Simulation summary

reactant complex of the gas-phase protolysis Ir(acac)(cod) + (CH3)2NNH2 → Ir(CH3N(CH3)NH)(cod) + Hacac, singlet; Hacac: acetylacetone (enol), acac: acetylacetonate, cod: 1,5-cyclooctadiene by ωB97X-D3(BJ) => relative entropy at 298 K and 1 bar (vs. separated reactants) -193.1 J/(mol K), Hirshfeld fragment charge (first reactant) -0.15 e
reactant complex of the gas-phase abstraction Ru(PhEt)(chd) + F → Ru(cyclo[CH2CHCHCHCHCH])(PhEt) + HF, doublet; PhEt: ethylbenzene, chd: 1,3-cyclohexadiene by ωB97X-D3(BJ) => relative entropy at 298 K and 1 bar (vs. separated reactants) -96.3 J/(mol K), d(Ru–F) of the additional bond between the reactants 1.95 Å, Ru-F Mayer bond order (extra bond between the reactants) 0.59, Hirshfeld fragment charge (first reactant) 0.38 e, sum of atomic spin populations over the first reactant 0.94
the reactant complex of the gas-phase ligand exchange MgCp2 + AlCl3 → MgCpCl + AlCpCl2, singlet by ωB97X-D3(BJ) => relative entropy at 298 K and 1 bar (vs. separated reactants) -156.5 J/(mol K), Hirshfeld fragment charge (first reactant) 0.36 e
reactant complex of the gas-phase protolysis W((CH3)3CN)2(N(CH3)2)2 + HCOOH → W((CH3)3CN)2(N(CH3)2)(HCOO) + HN(CH3)2, 2S+1 = 1 by ωB97X-D3(BJ) => relative entropy at 298 K and 1 bar (vs. separated reactants) -169.4 J/(mol K), Hirshfeld fragment charge (first reactant) 0.10 e
the reactant complex of the gas-phase protolysis Ti(NH2)3F + NH3 → Ti(NH2)4 + HF, singlet by ωB97X-D3(BJ) => relative entropy at 298 K and 1 bar (vs. separated reactants) -137.1 J/(mol K), Hirshfeld fragment charge (first reactant) -0.24 e
intermediate of the gas-phase oxidative addition Cu(hfac) + SiH2Cl2 → Cu(SiH2Cl)(hfac)Cl, singlet, with both the old and the new bonds; hfac: hexafluoroacetylacetonate by ωB97X-D3(BJ) => relative entropy at 298 K and 1 bar (vs. separated reactants) -160.4 J/(mol K), Hirshfeld fragment charge (first reactant) -0.12 e
reactant complex of the gas-phase ligand exchange Ti(N(CH3)2)4 + SiH2Cl2 → TiH(N(CH3)2)3 + SiHCl2N(CH3)2, 2S+1 = 1 by ωB97X-D3(BJ) => relative entropy at 298 K and 1 bar (vs. separated reactants) -208.1 J/(mol K), d(Ti–Cl) of the additional bond between the reactants 2.48 Å, Ti-Cl Mayer bond order (extra bond between the reactants) 0.71, Hirshfeld fragment charge (first reactant) 0.21 e
prereaction complex for gas-phase formation of W(OH)3Cl3 and HCl from W(OH)2Cl4 and H2O by protonolysis, 2S+1 = 1 by ωB97X-D3(BJ) => relative entropy at 298 K and 1 bar (vs. separated reactants) -125.1 J/(mol K), d(H–O) of the additional bond between the reactants 1.55 Å, H-O Mayer bond order (extra bond between the reactants) 0.20, Hirshfeld fragment charge (first reactant) -0.13 e
the reactant complex of the gas-phase ligand exchange RuHCl(CO)3 + SiH4 → RuH2(CO)3 + SiH3Cl, singlet by ωB97X-D3(BJ) => relative entropy at 298 K and 1 bar (vs. separated reactants) -136.9 J/(mol K), d(Ru–Si) of the additional bond between the reactants 2.87 Å, Ru-Si Mayer bond order (extra bond between the reactants) 0.27, Hirshfeld fragment charge (first reactant) -0.01 e
reactant complex of the gas-phase ligand exchange Hf(N(CH3)2)4 + Al(CH3)2Cl → Hf(N(CH3)2)3Cl + Al(N(CH3)2)(CH3)2, 2S+1 = 1 by ωB97X-D3(BJ) => relative entropy at 298 K and 1 bar (vs. separated reactants) -233.5 J/(mol K), d(Hf–C) of the additional bond between the reactants 2.80 Å, Hf-C Mayer bond order (extra bond between the reactants) 0.24, Hirshfeld fragment charge (first reactant) 0.18 e
the reactant complex of the gas-phase ligand exchange GaH2F + BH3 → GaH3 + BH2F, singlet by ωB97X-D3(BJ) => relative entropy at 298 K and 1 bar (vs. separated reactants) -137.4 J/(mol K), d(Ga–B) of the additional bond between the reactants 2.16 Å, Ga-B Mayer bond order (extra bond between the reactants) 0.37, d(H–B) of the additional bond between the reactants 1.29 Å, H-B Mayer bond order (extra bond between the reactants) 0.51, Hirshfeld fragment charge (first reactant) 0.17 e
the reactant complex of the gas-phase abstraction TiBr4 + GeH3 → TiBr3 + GeH3Br, doublet by ωB97X-D3(BJ) => relative entropy at 298 K and 1 bar (vs. separated reactants) -100.2 J/(mol K), Hirshfeld fragment charge (first reactant) 0.02 e, sum of atomic spin populations over the first reactant 0.03
reactant complex (RC) of NiCl2 + HN(CH3)2 → Ni(N(CH3)2)Cl + HCl, a gas-phase protolysis, spin triplet by ωB97X-D3(BJ) => relative entropy at 298 K and 1 bar (vs. separated reactants) -138.9 J/(mol K), Hirshfeld fragment charge (first reactant) -0.30 e, sum of atomic spin populations over the first reactant 1.90
prereaction complex for gas-phase formation of Al(CH3O)3 and C2H6 from Al(C2H5)(CH3O)2 and CH3OH by protonolysis, 2S+1 = 1 by ωB97X-D3(BJ) => relative entropy at 298 K and 1 bar (vs. separated reactants) -161.4 J/(mol K), Hirshfeld fragment charge (first reactant) -0.28 e
intermediate of the gas-phase ligand exchange Co(acac)2 + SiH2I2 → Co(acac)I + SiH2IOC(CH3)(CHC(CH3)(O)), quartet, with both the old and the new bonds; acac: acetylacetonate by ωB97X-D3(BJ) => relative entropy at 298 K and 1 bar (vs. separated reactants) -172.0 J/(mol K), Hirshfeld fragment charge (first reactant) 0.11 e, sum of atomic spin populations over the first reactant 2.93
the reactant complex of the gas-phase oxidative addition WCp2 + HF → WHCp2F, triplet by ωB97X-D3(BJ) => relative entropy at 298 K and 1 bar (vs. separated reactants) -110.0 J/(mol K), Hirshfeld fragment charge (first reactant) 0.11 e, sum of atomic spin populations over the first reactant 1.97
the reactant complex of the gas-phase oxidative addition IrCp(CO) + Cl2 → IrCpCl2(CO), triplet by ωB97X-D3(BJ) => relative entropy at 298 K and 1 bar (vs. separated reactants) -112.5 J/(mol K), Hirshfeld fragment charge (first reactant) -0.03 e, sum of atomic spin populations over the first reactant 1.94
an intermediate of the gas-phase ligand exchange WH(O)2Cl + AlH3 → WH2(O)2 + AlH2Cl, singlet, whose only reacting bonds are the old W-Cl and the new W-H by ωB97X-D3(BJ) => relative entropy at 298 K and 1 bar (vs. separated reactants) -129.9 J/(mol K), d(O–Al) of the additional bond between the reactants 1.72 Å, O-Al Mayer bond order (extra bond between the reactants) 1.00, Hirshfeld fragment charge (first reactant) -0.25 e
reaction intermediate along the gas-phase insertion pathway from NbF5 and GeH2 to Nb(GeH2F)F4, S = 0, new bonds formed and old bonds not yet broken by ωB97X-D3(BJ) => relative entropy at 298 K and 1 bar (vs. separated reactants) -150.1 J/(mol K), Hirshfeld fragment charge (first reactant) -0.19 e
pre-reaction complex of the gas-phase ligand exchange SiHI2CH3 + Al(CH3)3 → SiI2(CH3)2 + AlH(CH3)2, 2S+1 = 1 by ωB97X-D3(BJ) => relative entropy at 298 K and 1 bar (vs. separated reactants) -167.2 J/(mol K), d(I–Al) of the additional bond between the reactants 2.90 Å, I-Al Mayer bond order (extra bond between the reactants) 0.27, Hirshfeld fragment charge (first reactant) 0.23 e
the reactant complex of the gas-phase abstraction MoH2(EtCp)2 + CH3 → MoH2(cyclo[C(CH2CH2)CHCHCHCH])(EtCp) + CH4, doublet by ωB97X-D3(BJ) => relative entropy at 298 K and 1 bar (vs. separated reactants) -101.3 J/(mol K), Hirshfeld fragment charge (first reactant) 0.00 e, sum of atomic spin populations over the first reactant 0.04
product complex of the gas-phase abstraction Al(CH3CH(CH3)O)(CH3)2 + NH2 → Al(CH3C(CH3)O)(CH3)2 + NH3, multiplicity: doublet by ωB97X-D3(BJ) => relative entropy at 298 K and 1 bar (vs. separated reactants) -150.9 J/(mol K), d(Al–N) of the additional bond between the reactants 2.06 Å, Al-N Mayer bond order (extra bond between the reactants) 0.52, Hirshfeld fragment charge (first reactant) -0.14 e, sum of atomic spin populations over the first reactant 0.98
encounter complex Ta(N(CH3)2)5·H preceding the gas-phase abstraction that forms Ta(CH3NCH2)(N(CH3)2)4 + H2, multiplicity: doublet by ωB97X-D3(BJ) => relative entropy at 298 K and 1 bar (vs. separated reactants) -89.4 J/(mol K), d(Ta–H) of the additional bond between the reactants 1.82 Å, Ta-H Mayer bond order (extra bond between the reactants) 0.90, Hirshfeld fragment charge (first reactant) 0.12 e, sum of atomic spin populations over the first reactant 0.92
entrance complex for the Al(CH3CH)(C2H5)2 + OH abstraction channel of the gas-phase O + Al(C2H5)3 reaction, spin triplet by ωB97X-D3(BJ) => relative entropy at 298 K and 1 bar (vs. separated reactants) -105.1 J/(mol K), d(Al–O) of the additional bond between the reactants 1.76 Å, Al-O Mayer bond order (extra bond between the reactants) 1.08, Hirshfeld fragment charge (first reactant) 0.31 e, sum of atomic spin populations over the first reactant 1.05